Simulation summary

* SiMe4 adsorbed on a free monolayer of h-BN, intact molecule, surface coverage 0.74 nm^-2: r2SCAN+rVV10 closest nonbonded contact between adsorbate H and surface B 2.74 Å